formula & system & theory & largest chlorine–hafnium–germanium bond angle [degrees] \\
\hline
gaseous Hf(GeH3)Cl3⁻ & doublet, anion of: trichloro(germyl)hafnium & ωB97X-D3(BJ) & 131 \\